Simulation summary

We ran PBE0-D3(BJ)/SMD//B3LYP-D4 on the rupture of the Si–N linkage upon HF2⁻ attack on Si(OH)3–N(SiH3)2 (a molecular model of silicon nitride) in aqueous media (3 additional explicit H₂O, etchant at 1 mol L⁻¹, associative reaction path) (remark: this method missed its lab check) and found that its relative Gibbs energy of the post-reaction complex (25 °C, separated reactants as zero) is -27.1 kJ mol⁻¹. We ran ωB97M-V/C-PCM//B3LYP-D4 on the reaction in water in which HF, acting with acetic acid, cleaves the Si–Ge bond of a Si(GeH3)(OH)2-GeH3 cluster used to model SiGe (3 extra explicit H2O, [preassociated etchant] = 1 M, associative mechanism) (remark: this method missed its lab check) and found that its relative Gibbs energy of the post-reaction complex (25 °C, separated reactants as zero) is -91.2 kJ mol⁻¹. We ran PBE0-D3(BJ)/SMD//B3LYP-D4 on the wet chemical oxidation of the Ge-Si bond in SiGe (cluster model Ge(GeH3)(SiH3)(OH)-SiH3) by HO2⁻ in water (stepwise oxidative pathway, 1 M etchant, 3 added explicit waters) (remark: this method missed its lab check) and found that its relative Gibbs energy of the post-reaction complex (25 °C, separated reactants as zero) is -427.3 kJ mol⁻¹. When the aqueous cleavage of the Si-Si bond of SiH2(OH)-Si(GeH3)3 (a cluster model of SiGe) by HF2⁻ (3 further explicit waters, etchant at 1 mol/L, associative path) is calculated with PBE0-D3(BJ)/SMD//B3LYP-D4 (remark: this method missed its lab check), the relative Gibbs energy of the post-reaction complex (25 °C, separated reactants as zero) is -64.1 kJ mol⁻¹. We ran LC-ωPBE-D3(BJ)/SMD//B3LYP-D4 on the aqueous cleavage of the Si-O bond of Si(NH2)(OH)2-OSiH3 (a cluster model of silicon oxynitride) by water (helped by H3PO4) (3 further explicit waters, etchant at 1 mol/L, associative path) (remark: this method missed its lab check) and found that its relative Gibbs energy of the post-reaction complex (25 °C, separated reactants as zero) is 18.8 kJ mol⁻¹. We ran PBE0-D3(BJ)/SMD//B3LYP-D4 on the rupture of the Si–N linkage upon OH⁻ attack on Si(OH)3–NHSiF3 (a molecular model of silicon nitride) in aqueous media (3 additional explicit H₂O, etchant at 1 mol L⁻¹, associative reaction path) (remark: this method missed its lab check) and found that its relative Gibbs energy of the post-reaction complex (25 °C, separated reactants as zero) is -33.6 kJ mol⁻¹. We ran r²SCAN-D4/SMD//B3LYP-D4 on Si–Si bond cleavage in the silicon cluster model Si(OH)3-SiH3 by OH⁻ in the presence of N(CH3)4⁺ in aqueous solution (3 extra explicit H2O, [preassociated etchant] = 1 M, associative mechanism) (remark: this method missed its lab check) and found that its relative Gibbs energy of the post-reaction complex (25 °C, separated reactants as zero) is -122.9 kJ mol⁻¹. When the Si–Ge bond-breaking step for Si(OSiH3)3-GeH3 + OH⁻ in aqueous solution (cluster model of the SiGe underlying the native oxide) (3 additional explicit H₂O, etchant at 1 mol L⁻¹, associative reaction path) is calculated with PBE0-D3(BJ)/SMD//B3LYP-D4 (remark: this method missed its lab check), the relative Gibbs energy of the post-reaction complex (25 °C, separated reactants as zero) is -98.8 kJ mol⁻¹. When the reaction of HF with the zirconium silicate model compound Zr(OH)3-OSi(OH)3 to break the Zr–O bond under aqueous conditions (with 3 extra explicit water molecules and 1 M etchant, route where the new group first attaches to the metal) is calculated with ωB97M-V/C-PCM//B3LYP-D4 (remark: this method missed its lab check; includes the metal's uptake of water; the metal may hold too few waters; forms with a further bridge, which can be much lower, were left out), the relative Gibbs energy of the post-reaction complex (25 °C, separated reactants as zero) is -80.8 kJ mol⁻¹. When water-induced Si–Si bond scission in the SiF3-Si(SiH3)3 cluster model of silicon in aqueous solution (in neat water with 3 additional explicit waters, associative route) is calculated with ωB97M-V/SMD//B3LYP-D4 (remark: this method missed its lab check), the relative Gibbs energy of the post-reaction complex (25 °C, separated reactants as zero) is -82.8 kJ mol⁻¹. When the F⁻-assisted reaction Si(OSiH3)F2-OSiH3 + H2O (aq, Si-O cleavage, SiO2 cluster model) (3 additional explicit H₂O, etchant at 1 mol L⁻¹, associative reaction path) is calculated with ωB97M-V/C-PCM//B3LYP-D4 (remark: this method missed its lab check), the relative Gibbs energy of the post-reaction complex (25 °C, separated reactants as zero) is 24.2 kJ mol⁻¹. We ran r²SCAN-D4/SMD//B3LYP-D4 on Si-Si bond cleavage in Si(SiH3)2(OH)-SiH3 (a cluster model of silicon) by F⁻ in aqueous solution (no further explicit waters, etchant at 1 mol/L, associative path) (remark: this method missed its lab check; with so few waters the separated reactants lie too high, so the etchant seems too reactive) and found that its relative Gibbs energy of the post-reaction complex (25 °C, separated reactants as zero) is -112.3 kJ mol⁻¹. When the aqueous cleavage of the Si-Si bond of SiH2(SiH3)-SiH3 (a cluster model of silicon) by NH2O⁻ (3 further explicit waters, etchant at 1 mol/L, associative path) is calculated with ωB97M-V/SMD//B3LYP-D4 (remark: this method missed its lab check), the relative Gibbs energy of the post-reaction complex (25 °C, separated reactants as zero) is -66.5 kJ mol⁻¹. We ran DLPNO-CCSD(T)/CBS//B3LYP-D4 plus ωB97M-V/SMD solvation on the aqueous cleavage of the Si-N bond of Si(NHSiH3)2(NH2)-NH2 (a cluster model of silicon nitride) by acid hydrolysis with H3O⁺ (3 further explicit waters, etchant at 1 mol/L, associative path) (remark: this method missed its lab check) and found that its relative Gibbs energy of the post-reaction complex (25 °C, separated reactants as zero) is -91.2 kJ mol⁻¹. We ran LC-ωPBE-D3(BJ)/SMD//B3LYP-D4 on the rupture of the Si–N linkage upon HF2⁻ attack on Si(OH)2F–NHSiH3 (a molecular model of silicon nitride) in aqueous media (3 additional explicit H₂O, etchant at 1 mol L⁻¹, associative reaction path) (remark: this method missed its lab check) and found that its relative Gibbs energy of the post-reaction complex (25 °C, separated reactants as zero) is -29.0 kJ mol⁻¹. When the reaction of HF with the hafnium silicate model compound Hf(OH)3-OSi(OH)3 to break the Hf–O bond under aqueous conditions (with 3 extra explicit water molecules and 1 M etchant, route where the new group first attaches to the metal) is calculated with ωB97M-V/C-PCM//B3LYP-D4 (remark: this method missed its lab check; includes the metal's uptake of water; the metal may hold too few waters; forms with a further bridge, which can be much lower, were left out), the relative Gibbs energy of the post-reaction complex (25 °C, separated reactants as zero) is -89.9 kJ mol⁻¹.